Simulation summary

| Crystal | Space group | Case | Theory | Remark | Result |
|---|---|---|---|---|---|
| CuAsO4 (110) surface | I41md, tetragonal | 6.7 Å film | DFT-PBEsol | - | ionization potential 7.64 eV |
| Ni5Pd3Cu4Sn4 intermetallic | Pmmm, orthorhombic | - | HSEsol+SOC | - | calculated VBM–CBM gap 0.00 eV |
| Cd4Zn2STe5 | Cm | Sb substituting for Te (site 1 of 5), 1 in 15 | PET-OMAD-S+D3(BJ) (machine-learned potential) | - | substitution energy 1.39 eV |
| lanthanum nickel copper silicide (LaNiCuSi2) | I-4m2, tetragonal | - | DFT-HSE06 | - | DOS within ~0.2 eV of EF 0.325 states/eV per atom |
| ordered Hf0.5Ti0.5Si0.5Ge0.5 (010) surface | P21/m, monoclinic | 7.4 Å film | MACE-MPA-0 (machine-learned potential) | - | specific surface energy 1.68 J m-2 |
| zirconium molybdenum boride (Zr2MoB6) | P6/mmm, hexagonal | - | DFT-HSE06 | - | DOS within ~0.4 eV of EF 0.246 states/eV per atom |
| ordered Cd0.125Hg0.125Zn0.75Se | P-42m, tetragonal | - | vdW-DF-cx | doubtful: it includes the strain energy of another functional's geometry | ΔEf -0.54 eV/atom |
| rock salt ScSe | Fm-3m, cubic | titanium-for-scandium substitution, 1 in 16 | DFT-HSE06 | doubtful | M_tot per cell 0.360 μ_B; max. atomic spin moment ms 1.595 μ_B |
| LaCoRhPt3 intermetallic | Imma, orthorhombic | - | DFT (LDA) | not the ground state; doubtful: it includes the strain energy of another functional's geometry | ΔEf -0.48 eV/atom |
| magnesium lanthanum hafnium oxide (MgLa2HfO6) | - | (11-20) slab, about 11 Å thick, with Se for the outermost O | HSEsol+SOC | - | calculated smallest valence-to-conduction band gap at the same k-point 3.638 eV |
| Zr3Sn intermetallic | Cmcm, orthorhombic | (001) slab, 7.7 Å film | r2SCAN+SOC | doubtful: it includes the strain energy of another functional's geometry | specific surface energy 1.57 J m-2 |
| V2Al3 intermetallic | P4132, cubic | (001) slab, 8.3 Å film | DFT-HSE06 | - | calculated VBM–CBM gap 0.00 eV |